Computed values

r2SCAN+rVV10 run on clean W(110) surface, HfI4 adsorbed on a full inhibitor layer of trimethoxy(propyl)silane (bound by Si(nPr)(OMe)3 → SiC5H13O2* + CH2O* + ½ H2; 2.0 per nm²), 1.48 nm² supercell finished: shortest I–H distance between the molecule and an inhibitor (I in the molecule, H in the inhibitor) = 3.06 angstrom, vertical position of the precursor's Hf atom relative to the topmost non-hydrogen atom of the unperturbed layer, positive above = 1.1 angstrom, total Bader charge of the adsorbed molecule = -0.11 e